First-principles data

crystal	space group	case	theory	remark	result
4H-silicon carbide	-	complex formed by Ga substituting for Si and a vacancy on the Si sublattice, on a hexagonal Si lattice site and a quasi-cubic Si lattice site, respectively, total spin moment 3 μB in the -2 charge state and 2 μB in the -3 charge state	HSE06	the spin is unsure; the pair isn't bound at some charges; such values missed their lab check	relaxation energy (charge -2, from the geometry of charge -3) 0.33 eV; Huang Rhys factor (charge -2, from the geometry of charge -3) 4.6; effective phonon energy (charge -2, along the -2/-3 configuration coordinate) 63 meV; relaxation energy (charge -3, from the geometry of charge -2) 0.32 eV; Huang Rhys factor (charge -3, from the geometry of charge -2) 4.2; effective phonon energy (charge -3, along the -2/-3 configuration coordinate) 67 meV
amorphous oxide with a metal composition of In:Ga:Zn = 2:1:2	-	O atom (neighbours Ga at 1.84 Å (which has 4 O), Zn at 2.02 Å (5 O), Zn at 2.04 Å (4 O); 2.44 Å from the defect) at interstitial H (charge -1; as H on metal; nearest metals Zn at 1.7 Å, Ga at 2.0 Å, Zn at 2.0 Å, Ga at 3.1 Å and Zn at 3.2 Å)	r²SCAN	such values missed their lab check; a learned potential made the glass; usually not the lowest form at this charge	quadrupole coupling C_Q of ¹⁷O 4.80 MHz; field-gradient asymmetry η 0.05
amorphous In-Ga-O with In:Ga = 2:1	-	O atom (bonded to 3 In and 1 Ga at 2.05 to 2.25 Å), defect-free, melt-quenched sample 8	r²SCAN	such values missed their lab check; a learned potential made the glass	quadrupole coupling C_Q of ¹⁷O -3.22 MHz; field-gradient asymmetry η 0.56
α-cristobalite SiO₂(101) slab bearing 4.9 single silanols (≡Si-OH) per square nanometer of surface	-	band of the torsion of OH bonded to Hf (the higher in wavenumber of 2 such; one mode per cell) at the reacting site after the step O-Hf(C5H5)(NMe2)(OH)* + H2O → O-Hf(C5H5)(OH)2* + HNMe2 (earlier: HfCp(NMe2)3 binds at O-H and loses NMe2 as HNMe2, then H2O replaces the grafted group's NMe2 with OH, releasing HNMe2), slab model with a cell area of 1.6 nm²	PBEsol	not checked against measurements; the product may have lower forms; less sure, as it couples to atoms that were held; rough, from few k-points	infrared intensity (per cell, summed over both in-plane directions) 49 km/mol
PH₃-adsorbed fluorinated α-Al₂O₃(11̄02) slab with 8.2 terminal and 8.2 bridging F per nm²	-	molecular adsorption, coverage 0.82 nm⁻²	r2SCAN+rVV10	the surface is metastable, as it has a lower form; a bond of the surface opens	net Bader charge on the adsorbate 0.14 e; vacuum level shift on adsorption -1.75 eV
formation of 2 SiH₃_ads from Si₂H₆_ads on the Mo(110) surface initially covered with 2.3 × 10¹⁴ Cp per cm²	-	periodic surface cell of 1.75 square nanometres	harmonic transition-state theory on rev-vdW-DF2	this method missed its lab check on clean surfaces' barriers; an adsorbed state may be short-lived; it may split as it lands; the path may rise further; only an estimate, as no saddle converged	log10 of the forward rate constant in s⁻¹ (200 °C) 12.5; log10 of the forward rate constant in s⁻¹ (300 °C) 12.4; log10 of the forward rate constant in s⁻¹ (400 °C) 12.3
amorphous In-Zn oxide (In:Zn = 1:5)	-	hydroxyl's O at interstitial H (charge +1)	LAK with a full core hole on r2SCAN geometries	such values missed their lab check; a learned potential made the glass; some sites include a lasting rearrangement of the glass	shift of the centroid of the O K-edge absorption (relative to the same atom without the defect, mean over 27 sites) 1.08 eV; shift of the centroid of the O K-edge absorption (relative to the same atom without the defect, lowest of 27 sites) 0.63 eV; shift of the centroid of the O K-edge absorption (relative to the same atom without the defect, highest of 27 sites) 1.49 eV; scatter (1σ) of the shift of the centroid of the O K-edge absorption (over 27 sites) 0.24 eV; shift of the centroid of the O K-edge absorption (relative to the same atom without the defect, mean over the 6 sites where it's bonded to 1 In and 2 Zn) 1.16 eV; shift of the centroid of the O K-edge absorption (relative to the same atom without the defect, mean over the 19 sites where it's bonded to 3 Zn) 1.04 eV
niobium	No. 229	magnesium replacing niobium at the pure screw (1/2)⟨111⟩ dislocation, 1/2⟨111⟩ dislocation, line along ⟨111⟩, one defect every 8.5 Å along the dislocation	r2SCAN on PBEsol geometries	this method missed its lab check in other metals	binding energy to the dislocation (positive if they attract) 0.01 eV
Ta(110)/wz-Ga₀.₆₇Sc₀.₃₃N(0001)/Ta(110) heterostructure under short-circuit conditions	-	8 cation layers, ordered zigzag-chain alloy, bcc Ta electrodes lattice-matched to the film, monodomain	r2SCAN+rVV10	not checked against measurements; the electrode is strained by up to 6.4%; an interface reacted	out-of-plane polarization in the film's middle as a share of the bulk's 101 %
Ge	Fd-3m	ordered alloy with Sn on 1 of 8 Ge sites, neutral Ge7Sn cell of symmetry P-43m	r²SCAN	good to about 1 Å³	volume change per Sn atom (from the pure host) 11.6 Å³
surface of amorphous InGaZnO₄, initially bare, with 3.4 HF per nm² added	-	recoil ejection of InF from the surface, recoil group: whole InF, direction: outward normal, In-O bonds to surface: 4, depth of group's In below highest atom: 1.92 Å, cell: 1.16 nm², temperature: 0 K	HSE06 on r2SCAN geometries	not checked against measurements; a learned potential made the glass	frozen-atom removal energy (to take neutral InF far away with every atom frozen) 8.18 eV
aqueous Si-O scission with HF as the etching species (SiF₃-OSi(OH)₃ cluster for SiO₂)	-	explicit solvation by 4 further H2O, 1 mol dm⁻³ etchant, by an associative mechanism	r2SCAN-D4/SMD//B3LYP-D4	this method missed its lab check	Gibbs energy barrier at 25 °C (largest rise from the reactants or any minimum reached first) 26.1 kJ/mol; log10 of the Eyring rate per bond in s⁻¹ (25 °C, 1 mol/L of etchant) 8.2
amorphous oxide with a metal composition of In:Ga:Zn = 1:1:4	-	O atom (bonded to 1 In and 3 Zn; 3.34 Å from the defect) at an O vacancy with one H 3.4 Å away (charge -1; as H on metal; the missing O was bonded to 1 Ga and 2 Zn; the metals nearest to the vacant site are Zn at 1.6 Å, Zn at 1.7 Å, Zn at 2.1 Å, Zn at 2.2 Å and Zn at 3.3 Å)	r²SCAN	such values missed their lab check; a learned potential made the glass; it may ionize in a larger cell; metals trap two of the electrons, and in HSE06 such forms are almost never as stable as charge +1; includes a lasting rearrangement of the glass	quadrupole coupling C_Q of ¹⁷O 2.43 MHz; field-gradient asymmetry η 0.29
beta-gallium oxide	-	complex formed by Fe substituting for Ga and Mg substituting for Ga, charge 0, spin 2, on the Ga site with 6 O at a mean 2.00 Å and the Ga site with 6 O at a mean 2.00 Å, about C1 symmetry, nucleus: O with 1 Fe at 1.79 Å, 1 Ga at 1.88 Å and 1 Mg at 2.13 Å, 1.79 Å from the atom with the most spin	DD-PBE0 on HSE06 geometries	-	isotropic ¹⁷O hyperfine coupling a -7.89 MHz; axial ¹⁷O hyperfine coupling b (A∥ = a + 2b) 6.27 MHz; quadrupole coupling eQVzz/h of ¹⁷O -6.90 MHz; net spin on the atom (in its Voronoi cell) 0.044 electrons
an O vacancy near the interface of amorphous La2O3 on amorphous HfO2	-	5.4 Å into the amorphous HfO2 from interface 1, at a site bonded to 3 Hf, Fermi level at the VBM of amorphous La2O3, against O2 molecules	r²SCAN	one site in one model; not converged with the cell's size; a lower structure may be missing; not checked against measurements	formation energy (charge +2) -0.13 eV
Si(100)-(2×1), with one F on each dimer atom	-	F atom (in F4S, which has no bond to the surface; bonded to S; F-S 1.75 Å; one of 2 alike) of reacted SF6 (split into F4S (with no bond to the surface) and 2 × F (on Si)), coverage 0.85 per nm²	HSE06 ΔSCF on r2SCAN+rVV10 geometries	not checked against measurements; other products may be lower	core-level F 1s binding-energy shift (relative to F bonded to S in gaseous SF6) -3.86 eV
amorphous Ga-Zn-O with Ga:Zn = 2:1	-	O atom (bonded to 1 Ga and 2 Zn; to 2 Ga and 2 Zn without the defect; 1.62 Å from the defect) at interstitial H (charge +1; as a hydroxyl; nearest metals Ga at 2.3 Å, Ga at 2.4 Å, Ga at 2.6 Å, Zn at 2.6 Å and Zn at 3.0 Å)	r²SCAN	not checked against measurements; a learned potential made the glass; without the cell's charged background, about 0.2 eV higher per unit of positive charge; with the core hole its sign may differ	initial-state O 1s binding-energy shift (relative to its element's mean in the defect-free film) 0.21 eV; initial-state O 1s binding-energy shift (relative to the same atom without the defect) 0.39 eV
amorphous In-Ga-O with In:Ga = 1:2	-	In atom (bonded to 4 O; to 5 O without the defect; 2.86 Å from the defect) at an O vacancy holding two H (charge 0; as two H on metals; the missing O was bonded to 2 In and 1 Ga; nearest metals Ga at 1.9 Å, Ga at 2.7 Å, In at 2.9 Å, Ga at 3.2 Å and In at 3.3 Å)	r²SCAN	not checked against measurements; a learned potential made the glass; with the core hole its sign may differ	initial-state In 1s binding-energy shift (relative to its element's mean in the defect-free film) -0.16 eV; initial-state In 1s binding-energy shift (relative to the same atom without the defect) 0.00 eV
hexagonal gallium nitride	-	Rh substituting for Ga, charge -1, spin 3/2, about C3v symmetry, nucleus: Ga with 4 N at 1.90 to 1.97 Å, 3.19 Å from the atom with the most spin, mean of 3 alike	DD-PBE0 on HSE06 geometries	-	quadrupole coupling eQVzz/h of ⁶⁹Ga -13.4 MHz; net spin on the atom (in its Voronoi cell) 0.007 electrons
amorphous In-Ga-O with In:Ga = 3:1	-	In atom (bonded to 5 O; to 6 O without the defect; 2.58 Å from the defect) at an O vacancy holding one H (charge +1; as H on metal; the missing O was bonded to 3 In and 1 Ga; nearest metals In at 2.0 Å, In at 2.4 Å, Ga at 2.5 Å, In at 2.6 Å and In at 2.8 Å)	r²SCAN	such values missed their lab check, which had only other elements; a learned potential made the glass; includes a lasting rearrangement of the glass; the sign means little, as η is near 1	quadrupole coupling C_Q of ¹¹⁵In -256 MHz; field-gradient asymmetry η 0.99
perovskite BaTiO₃ with 1 K on the Ba site and 1 Ta on the Ti site in 8 formula units	-	SG Cm, 1 SQS cell, unstressed	r2SCAN+rVV10	not checked against measurements	effective coordination number of K 11.9; largest displacement of K from its ideal site 0.11 Å; mean bond length of Ti 1.950 Å; shortest bond of Ti 1.834 Å; effective coordination number of Ti 5.1; largest displacement of Ti from its ideal site 0.20 Å
ferroelectric orthorhombic hafnium oxide	-	complex formed by Si substituting for Hf and Ti substituting for Hf, charge +1, spin 1/2, about C1 symmetry, nucleus: Ti with 6 O at 1.84 to 2.24 Å, part of the defect, 5.13 Å from the atom with the most spin	PBEsol on HSE06 geometries	not checked against measurements; a lower, rearranged state exists; the electron may be partly the host's own	quadrupole coupling eQVzz/h of ⁴⁷Ti 23.6 MHz
amorphous In-Ga-Zn oxide (In:Ga:Zn = 1:2:1)	-	O atom (neighbours Ga at 1.82 Å (which has 4 O), Ga at 1.95 Å (5 O), Ga at 1.98 Å (5 O)), defect-free, quenched sample 8, 1 eV broadening, energy scale calibrated to ZnO's measured peak	LAK with a full core hole on r2SCAN geometries	such values missed their lab check; a learned potential made the glass	onset of the O K-edge absorption (where the cross-section reaches 0.25 Mb) 532.61 eV; centroid of the O K-edge absorption (over 528 to 548 eV) 538.85 eV; peak energy of the O K-edge absorption (1st of 3 peaks) 534.8 eV; peak energy of the O K-edge absorption (2nd of 3 peaks) 538.5 eV; peak energy of the O K-edge absorption (3rd of 3 peaks) 544.6 eV
amorphous Ga-Zn-O with Ga:Zn = 5:1	-	Zn atom (bonded to 5 O; 3.99 Å from the defect) at an O vacancy (charge +2; the missing O was bonded to 4 Ga; nearest metals Ga at 2.0 Å, Ga at 2.1 Å, Ga at 2.3 Å, Ga at 2.4 Å and Ga at 3.6 Å)	r²SCAN	such values missed their lab check; a learned potential made the glass	quadrupole coupling C_Q of ⁶⁷Zn 29.3 MHz; field-gradient asymmetry η 0.46
trimolybdenum silicide	No. 223	P in an interstitial position, other low-energy P position, 1 Si + 5 Mo coordination, distance to nearest ideal Si site 1.42 Å	r²SCAN	-	Bader charge of P -1.30 e; Bader volume of P 14.2 Å³
hydroxyl-terminated hexagonal La₂O₃(0001) with a surface OH density of 10.0 nm⁻²	-	band of the rock of CH3 bonded to Si (mixed with the antisymmetric Si-C stretch of CH3 bonded to Si; the lower in wavenumber of 2 such; 2 modes per cell) at the reacting site after the step O-H* + SiMe3(NMe2) → O-SiMe3* + HNMe2, slab model with a cell area of 1.2 nm²	PBEsol	not checked against measurements; one of several forms of this termination; the product may have lower forms; rough, from few k-points	infrared intensity (per cell, summed over both in-plane directions) 73 km/mol
gas-phase abstraction Ir(MeCp)(chd) + F → Ir(cyclo[CH2CHCHCHCHCH])(MeCp) + HF	-	chd: 1,3-cyclohexadiene	ωB97X-D3(BJ)	-	C-H distance (reacting bond in the first reactant) 1.11 Å; C-H Mayer bond order (reacting bond in the first reactant) 0.93; Hirshfeld charge on the Ir in the first reactant 0.15 e; Hirshfeld charge on the C at the reaction site in the first reactant -0.08 e
wurtzite aluminum nitride	No. 186	complex formed by Si substituting for Al and a vacancy on the Al sublattice, total spin moment of 3 μB in the +1 charge state and 2 μB in the 0 charge state	r²SCAN	the spin is unsure; such energies were too low in their lab check	vertical emission energy if radiative (electron capture at charge +1) 3.71 eV; vertical photoionization energy (electron release from charge 0) 4.57 eV; vertical emission energy if radiative (hole capture at charge 0) 0.34 eV; vertical photoionization energy (hole release from charge +1) 1.19 eV
zinc-blende gallium antimonide	No. 216	gallium–antimony divacancy, lowest formation energy configuration for each q	r²SCAN	not checked against measurements	transition level above valence band (0/-2) 0.19 eV; pressure coefficient of the transition level's height above the valence band (0/-2) -113 meV/GPa; pressure coefficient of the transition level's depth below the conduction band (0/-2) 254 meV/GPa
tetragonal germanium dioxide	-	complex formed by Al substituting for Ge and N substituting for O, charge +4, C1 symmetry, local vibrational mode: the 2nd highest of 4 found about its light atoms, an asymmetric O-N-O stretch	RPBE at r2SCAN's lattice	its lab check passed, but had no case like this; the defect has a further local mode, which wasn't calculated; further local modes may be missing	harmonic wavenumber 1127 cm-1
interstitial O in the Pd(111) subsurface	-	O adlayer at 10.1 at./nm² (6 at./cell), most weakly held atom buried at its energetically preferred site no more than 2.15 Å down, rest of the layer still on the surface	rev-vdW-DF2	a host atom moved far off its site; metastable, as a structure with a displaced host atom lies lower	largest displacement of a host atom (in the cell, from all its O atoms together) 1.36 Å; strain energy of the host lattice (in the cell, from all its O atoms together) 2.29 eV
an O vacancy with added F near the interface of monoclinic HfO2(001) on amorphous SiO2	-	0.8 Å into the monoclinic HfO2 from interface 2	r²SCAN	one site in one model; a lower state of another sort isn't counted; not checked against measurements	binding energy (positive if bound) relative to a free F atom (Fermi level at the VBM of monoclinic HfO2) 4.54 eV; binding energy (positive if bound) relative to a free F atom (Fermi level at mid-gap of monoclinic HfO2) 6.83 eV